DFT results

Within rev-vdW-DF2//r2SCAN+rVV10, the reaction Si-H* + SiMe3(NMe2) → Si-SiMe3* + HNMe2 (SiMe3(NMe2) = (dimethylamino)trimethylsilane) on alpha-cristobalite SiO$_{2}$(101) with 4.9 surface Si-H sites/nm² (1.63 nm² cell) (remark: r2SCAN+rVV10 missed its lab check on barriers) is found to have an E$_{a}$ from the adsorbed state of 1.75 eV and a transition-state energy relative to the separated reactants of 1.37 eV.